Calculated properties

Formula  Space group  System  Theory  Remark  Result
monoclinic HfO₂  P2₁/c  yttrium-hydrogen pair (Y_Hf–Hᵢ), net spin 1 μB at charge +1 and 0 μB at charge 0  HISS  from an extrapolated curve; such values missed their lab check  energy released on relaxing charge state +1 from the equilibrium geometry of charge state 0 to its own 1.36 eV; Huang–Rhys factor S for relaxation in charge state +1 from the geometry of charge state 0 44
one adsorbed Au atom on an Cu(110) substrate  -  -  transition-state theory on PBEsol with r2SCAN+rVV10's prefactor  the same calculation in r2SCAN+rVV10 missed its lab check on barriers  per-path rate constant for hopping in the direction with the second-lowest barrier at 25 °C 2.1e-08 s⁻¹; per-path rate constant for hopping in the direction with the second-lowest barrier at 100 °C 0.00022 s⁻¹; per-path rate constant for hopping in the direction with the second-lowest barrier at 250 °C 8.5 s⁻¹; per-path rate constant for hopping in the direction with the second-lowest barrier at 400 °C 3000 s⁻¹
the first transition state in the aqueous cleavage of the Si-Ge bond of SiH(GeH3)(OH)-GeH3 (a cluster model of SiGe) by OH⁻ with N(CH3)4⁺  -  3 further explicit waters, etchant at 1 mol/L, its parts already together, associative path; at this point: Si-O forms  B3LYP-D4/C-PCM  -  Si–Ge distance to the leaving group 2.392 angstrom; imaginary frequency (absolute value) 70 cm⁻¹; bond-forming Si–O distance 2.698 angstrom; entering group–reaction centre–leaving group angle 75 deg
Al(dmap)(CH3)2 adsorbed on Al-terminated NiAl(100)  -  dmap: 1-dimethylamino-2-propoxide  detailed balance with unit sticking on r2SCAN+rVV10//rev-vdW-DF2  the same calculation in rev-vdW-DF2 missed its lab check on binding energies; some starts fell apart, so it may be short-lived  log10(k_des/s⁻¹) at 200 °C -6.0; log10(k_des/s⁻¹) at 300 °C -1.6; log10(k_des/s⁻¹) at 400 °C 1.5
amorphous indium gallium zinc oxide with an atomic ratio of In:Ga:Zn = 2:1:1  -  O atom (bonded to 2 In and 2 Zn; 3.47 Å from the defect) at an O vacancy holding two H (charge 0; as two H on metals; the missing O was bonded to 3 In; nearest metals In at 1.9 Å, In at 2.1 Å, In at 2.3 Å, In at 3.1 Å and Ga at 3.4 Å)  r2SCAN meta-GGA  such values missed their lab check; a learned potential made the glass  ¹⁷O QCC (C_Q) -0.92 MHz; EFG tensor asymmetry 0.65
interstitial H near the interface of Al2O3 on 4H-SiC(0001)  -  2.5 Å into the 4H-SiC from interface 2, the C face, (000-1), of 4H-SiC against Al2O3, bonded to 1 C + 1 Si at charge +1, bonded to 1 C at charge -1  HSE06 hybrid DFT  one site in one model; a metastable level; this method missed its lab check; includes rebonding  vertical charge transition level (charge 0 to -1) above the valence-band maximum of 4H-SiC 3.12 eV; E(q = -1, geometry of q = 0) − E(q = -1, relaxed geometry) 1.31 eV; vertical charge transition level (charge -1 to 0) above the valence-band maximum of 4H-SiC 0.56 eV; E(q = 0, geometry of q = -1) − E(q = 0, relaxed geometry) 1.25 eV; total mass-weighted displacement, 0/-1 4.3 amu^½ Å
dissociation of adsorbed RuO₄ into adsorbed RuO₃ and O on CO-precovered Ru(101̄5) (8.9 CO per nm²)  -  1.35 nm² cell  rev-vdW-DF2  this method missed its lab check on clean surfaces' barriers; the layer rearranges into a higher form than its reference, and a lower one may exist; the barrier may be too high, as the path starts above the reactants' lowest state; the search may have missed a lower arrangement of the layer; the saddle is mainly another motion than the bond's breaking  energy barrier for the surface reaction from the adsorbed initial state 0.27 eV
wz-Al₀.₇₅Sc₀.₂₅N:Mg,Si with 8.33% Mg and 8.33% Si as percentages of all cation sites  -  stress-free, one quasi-random Al28Sc12Si4Mg4N48 cell, uniform polarization reversal through the layered hexagonal structure  DFT (PBEsol)  not checked against measurements  transition-state energy for polarization switching, relative to the initial polar state 94.9 meV per formula unit; total energy change on polarization reversal with the dopant configuration frozen 12.2 meV per formula unit; c-axis spontaneous polarization, half the polarization change on switching 113.7 μC cm⁻²
B-Nb₂O₅  C2/c  interstitial cobalt, with the pure elements as reservoirs  HSE06 hybrid DFT  a lower state may be missing; an unsure finite-size correction; a hybrid suits this metal reservoir poorly; not checked against measurements  defect formation energy at the valence band maximum (q = +7) -10.13 eV
amorphous indium gallium oxide with an atomic In:Ga ratio of 1:1  -  H atom (neighbours Ga at 1.65 Å (which has 3 O), Ga at 1.75 Å (4 O); nearest O at 2.49 and 2.52 Å; H at 2.28 Å) at an O vacancy holding two H (charge 0; as two H on metals; the missing O was bonded to 3 Ga; nearest metals Ga at 1.6 Å, Ga at 2.1 Å, Ga at 2.4 Å, In at 3.3 Å and Ga at 3.4 Å)  LAK on r2SCAN geometries  such values missed their lab check, which had only other elements; a learned potential made the glass; includes a lasting rearrangement of the glass  nuclear quadrupole coupling constant C_Q of ²H 0.101 MHz; EFG tensor asymmetry 0.06
amorphous indium gallium zinc oxide with an atomic ratio of In:Ga:Zn = 1:3:6  -  O atom (bonded to 2 Ga and 1 Zn; 3.41 Å from the defect) at an O vacancy (charge 0; the missing O was bonded to 1 Ga and 3 Zn; nearest metals Zn at 1.4 Å, Ga at 1.6 Å, Zn at 2.4 Å, Zn at 2.6 Å and Zn at 3.3 Å)  r2SCAN meta-GGA  not checked against measurements; a learned potential made the glass; includes a lasting rearrangement of the glass; with the core hole its sign may differ  initial-state oxygen 1s core-electron binding energy minus its mean value in the film without defects 0.18 eV; change in the atom's initial-state O 1s binding energy on introducing the defect -0.13 eV
α-cristobalite SiO₂(101) slab bearing 4.9 single silanols (≡Si-OH) per square nanometer of surface  -  band of the Si-O stretch of O bonded to Ru and Si (one mode per cell) at the reacting site before the step O-Ru(C5H5)* + H2O + H2O → O-Ru(OH)* + CpH + H2O (earlier: RuCp2 binds at O-H and loses Cp as CpH), 1.6 nm² cell  rev-vdW-DF2  not checked against measurements  infrared intensity I⊥ (per cell, field perpendicular to the surface plane) 230 km/mol
a-Si₃N₄ surface model with 4.3 NH₂ sites and 4.3 NH sites per nm²  -  etch step (*N)SiF3 + HF(g) → *NH + SiF4(g) (HF breaking the last Si-N back bond, with a neighbouring group of the surface as the proton's relay; once the site has reacted with 2 HF), at the Si that starts bonded to F at 1.58, F at 1.58, F at 1.58 and N at 1.67 Å, whose 1.67 Å bond breaks, 1.16 nm² cell  RPBE//r2SCAN+rVV10  r2SCAN+rVV10 missed its lab check on barriers; a higher saddle may lie on the way; its edge-sharing tetrahedra may be unusually reactive; one patch of a glass that a learned potential made; one site of one small amorphous model; the surface is metastable, as it has a lower form  ΔE‡ from an intermediate 2.50 eV; transition-state energy relative to the separated reactants 1.97 eV
reaction Si₂Cl₆* → 2 SiCl₃* on Si-terminated NbSi₂(101̄2) precovered with 13.7 Si per nm²  -  1.53 nm² cell  RPBE//rev-vdW-DF2  the layer has a lower arrangement that the search missed; the clean surface's value is doubtful; DFT didn't follow the whole path; it binds differently on the clean surface  transition-state destabilisation relative to the clean surface, both energies referenced to the gas (positive = less stable) 0.26 eV
decomposition of AlH(CH₃)₂* to AlH(CH₃)* + CH₃* on PF₃-covered Al/Ir-terminated IrAl(110) at 2.9 PF₃/nm²  -  1.02 nm² cell  harmonic transition-state theory on RPBE//rev-vdW-DF2  the layer rearranges into a higher form than its reference, and a lower one may exist  log10 of the unblocked reaction probability per gas-surface encounter at 300 °C (no blocking by the layer) 0.0
pristine bcc Mo  -  pulled normal to (332) at 0 K with the lateral lattice held and no shear, in its smallest cell, which allows no slip, tension positive  DFT (PBEsol)  -  stress along the loading direction at 33.75% strain 46.5 GPa; stress along the loading direction at 34.5% strain 46.4 GPa; stress along the loading direction at 36% strain 46.2 GPa; stress along the loading direction at 39% strain 45.8 GPa; stress along the loading direction at 42% strain 45.4 GPa
AlRh  Pm3̄m  Ar trapped at a vacancy of Al, Ar next to 8 Rh and 6 Al  r2SCAN meta-GGA  -  Bader charge on Ar -0.17 e; Bader atomic volume of argon 13.5 Å³
Mg-for-Hf substitution in amorphous HfO₂ and amorphous SiO₂ sandwiched between TiN(001) electrodes with 1.7 extra O per nm²  -  2.5 Å from the electrode's outer plane at interface 1 (with the amorphous HfO2), at a site bonded to 1 N + 6 O, 8.6×10¹³ per cm²  r2SCAN meta-GGA  one site in one model; only its sign was checked against measurements  shift in electron barrier height (positive if the EWF increases) 0.30 eV
amorphous gallium zinc oxide with an atomic Ga:Zn ratio of 2:1  -  Zn atom (bonded to 3 O; 3.02 Å from the defect) at an O vacancy (charge +2; the missing O was bonded to 2 Ga and 1 Zn; nearest metals Zn at 2.6 Å, Zn at 3.0 Å, Ga at 3.1 Å, Ga at 3.2 Å and Ga at 3.6 Å)  r2SCAN meta-GGA  not checked against measurements; a learned potential made the glass; without the cell's charged background, about 0.2 eV higher per unit of positive charge; with the core hole its sign may differ  initial-state zinc 1s core-electron binding energy minus its mean value in the film without defects 0.53 eV; change in the atom's initial-state Zn 1s binding energy on introducing the defect -0.24 eV
In-for-Zn substitution at the (213̄0) 180° domain wall of wurtzite-structure ZnO  -  an IDB* with a kink every 2½ cells, whose step moves those kinks, charge +1, one defect per 89 Å² of wall  r2SCAN on r2SCAN+rVV10 geometries  not checked against measurements  clean-wall barrier for an equal wall area 0.486 eV
bare Ir(111)  -  band of the bend of CH bonded to two C and Co (mixed with the C-C stretch of CH bonded to two C and Co; the highest in wavenumber of 6 such; 2 modes per cell) at the reacting site after the step CoCp(CO)2 → Co(C5H5)(CO)* + CO*, 1.0 nm² cell  r2SCAN+rVV10  the product may have lower forms  contribution of the assigned motion to the band 57 %
amorphous gallium zinc oxide with an atomic Ga:Zn ratio of 1:5  -  Zn atom (bonded to 4 O; 3.11 Å from the defect) at an O vacancy (charge +2; the missing O was bonded to 5 Zn; nearest metals Zn at 2.3 Å, Zn at 2.3 Å, Zn at 2.4 Å, Zn at 2.6 Å and Zn at 2.7 Å)  r2SCAN meta-GGA  such values missed their lab check; a learned potential made the glass; includes a lasting rearrangement of the glass  electric quadrupole interaction constant C_Q(⁶⁷Zn) 13.0 MHz; EFG tensor asymmetry 0.64
MgO  -  gold dopant on a magnesium site, net spin 1 μB at charge 0 and 0 μB at charge -1  HSE06 hybrid DFT  from an extrapolated curve; such barriers missed their lab check, and real ones can be far lower  classical hole capture barrier at charge -1 from the configuration coordinate diagram 0.91 eV
Ag interstitial in a-In₂O₃  -  charge +1, mean over cells  DD-PBE0 on r2SCAN geometries  not checked against measurements; a learned potential made the glass; a lower path may be missing  energy barrier to migrate 10 Å from the most stable site 1.77 eV
BN  F-43m  vanadium (V, which isn't a vacancy) on B's site, charge +1, spin 1/2, about D2d symmetry, nucleus: B with 4 N at 1.56 to 1.57 Å, 3.62 Å from the atom with the most spin, mean of 4 alike  PBEsol on HSE06 geometries  not a gapped ground state in this method  ¹¹B Fermi contact term A_iso 0.20 MHz; axial part b of the boron-11 hyperfine tensor (where A∥ = a + 2b) 0.59 MHz; ¹¹B quadrupolar coupling constant CQ -0.11 MHz; net unpaired spin inside the atomic Voronoi polyhedron 0.000 electrons
4H-SiC  -  vanadium dopant on a silicon site complexed with interstitial fluorine, 4H polytype, charge +1, spin 1/2, on the quasi-cubic site of Si, about C1 symmetry, nucleus: V with 1 F at 1.85 Å, 4 C at 1.91 to 2.14 Å and 3 Si at 2.52 to 2.57 Å, part of the defect and with the most spin  r2SCAN on HSE06 geometries  not checked against measurements; the sign means little, as η is near 1  vanadium-51 quadrupolar coupling CQ -4.12 MHz
GaAs  -  diffusion of the Sc_Ga-V_Ga complex, path: the lowest for long-range travel, charge -3  r2SCAN meta-GGA  a rival form or path lies close; this method missed its lab check  migration energy Em at ΔV/V0 = -1.5% (hydrostatic) 2.029 eV; migration energy Em at ΔV/V0 = +1.5% (hydrostatic) 2.035 eV; diffusion barrier with -2% equibiaxial strain applied in the (001) plane (most favourable orientation) 1.906 eV; diffusion barrier with +2% equibiaxial strain applied in the (001) plane (most favourable orientation) 1.929 eV; Em under [110] uniaxial stress at -1% strain (most favourable orientation) 1.980 eV; Em under [110] uniaxial stress at +1% strain (most favourable orientation) 2.006 eV
hydroxylated (0001) surface of α-Al₂O₃ with a bridging OH density of 15.3 nm⁻²  -  N atom (in a molecule with no bond to the surface; bonded to 2 C) of intact adsorbed 1,2,4-triazole, coverage 0.73 per nm²  r2SCAN on r2SCAN+rVV10 geometries  -  net Bader charge of the nitrogen atom in the ground state -1.25 e; final-state Bader charge of N, including the core-hole charge -1.11 e; screening electrons gained by the adsorbate with the core hole (Bader count, which overstates charge transfer) 0.07
amorphous indium gallium oxide with an atomic In:Ga ratio of 3:1  -  In atom (bonded to 6 O; 3.52 Å from the defect) at interstitial H (charge -1; as H on metal; nearest metals In at 1.8 Å, In at 1.9 Å, In at 3.0 Å, In at 3.1 Å and In at 3.1 Å)  LAK on r2SCAN geometries  such values missed their lab check, which had only other elements; a learned potential made the glass; usually not the lowest form at this charge; the sign means little, as η is near 1  QCC C_Q for In-115 -151 MHz
ZnO:Li (layered hexagonal, planarity enforced, Li = 8.33% of cations, compensating V_O = 4.17% of O sites)  -  stress-free, one quasi-random Zn44Li4O46 cell  r2SCAN+rVV10  -  effective coordination number of Zn 4.3; mean interatomic distance from Zn to its bonded neighbors 2.016 angstrom; effective coordination number of Li 3.9; mean interatomic distance from Li to its bonded neighbors 1.979 angstrom; effective coordination number of O 4.5; mean interatomic distance from O to its bonded neighbors 2.014 angstrom
Sc on Al's site near the interface of amorphous Al2O3 on amorphous InGaZnO4  -  0.5 Å into the amorphous Al2O3 from interface 2, at a site bonded to 4 O, Fermi level at the VBM of amorphous InGaZnO4, against hcp Sc and fcc Al  r2SCAN meta-GGA  one site in one model; not checked against measurements  E_f (q = 0) -0.31 eV
originally adsorbate-free Si(100) with buckled dimer rows in p(2×2) order, with 10.2 S nm⁻² added by adsorption  -  reaction H2S(g) → S(surface) + H2(g), 1.18 nm² cell  HSE06//r2SCAN+rVV10  r2SCAN+rVV10 missed its lab check on metals; a rebuilt layer, which a real surface needn't reach  ΔEr averaged over coverage from 0 to this value -1.18 eV